PdPrCsO3 (space group No. 12) was studied in HSE06 hybrid DFT (remark: 4f levels left out), where its calculated VBM–CBM gap equals 2.23 eV.